First-principles data

According to PBEsol, the point defect V_Se⁰ (site 4 of 4) in MgPbSn4Se6 (P2/m) (24-site supercell) has a theoretical gap between filled and empty levels of 0.000 eV.
At the GFN1-xTB (tight binding) level, Nb6CS7 (P1) (near configuration) shows a theoretical gap between filled and empty levels of 0.000 eV.
At the rev-vdW-DF2 level, the point defect V_Se⁰ (site 8 of 8) in Zr2SnPtSe8 (P3m1) (36-site supercell) shows a theoretical gap between filled and empty levels of 0.000 eV.
According to HSE06, the point defect S_Te in In4BiTe2 (I4_1/amd) (1 in every 8 substituted) has a theoretical gap between filled and empty levels of 0.000 eV.
At the HSE06 level, the point defect Au_Mg (site 2 of 3) in Mg3MoO6 (R3) (4.76% Au doping) shows a theoretical gap between filled and empty levels of 1.016 eV, a net spin moment of the cell of 1 μB and a largest spin moment on one atom of 0.540 μB.
At the HSE06 level, the point defect O_F (6-fold site) in CsNa2F3 (Immm) (1 in every 15 substituted) shows a theoretical gap between filled and empty levels of 3.529 eV, a net spin moment of the cell of 1 μB and a largest spin moment on one atom of 0.903 μB.
At the HSE06 level, the point defect N_P (next to 1 Al and 3 Ga) in ordered Ga0.8Al0.2P0.4Sb0.6 (Cm) (1 in every 6 substituted) shows a theoretical gap between filled and empty levels of 0.125 eV.
According to r2SCAN, Cd substituting for In (site 6 of 6) in In6P2AsSb3 (Pmm2) (1 in 12) has a theoretical gap between filled and empty levels of 0.000 eV.
According to HSE06, the point defect V_O⁰ (site 2 of 2) in Mg5NiO6 (C2/m) (36-site supercell) has a theoretical gap between filled and empty levels of 2.048 eV, a net spin moment of the cell of 6 μB and a largest spin moment on one atom of 1.699 μB.
According to rVV10, the point defect S_Se⁰ (site 4 of 8) in TiSn4S2Se8 (P3m1) (45-site supercell) has a theoretical gap between filled and empty levels of 0.071 eV.
At the PBEsol level, a neutral Mg-on-Pb antisite (site 2 of 2) in MgPb2SnTe4 (P2/m) (32-atom cell) shows a theoretical gap between filled and empty levels of 0.145 eV.
According to LDA, Ta6NbVC4 (P3m1) has a theoretical gap between filled and empty levels of 0.000 eV.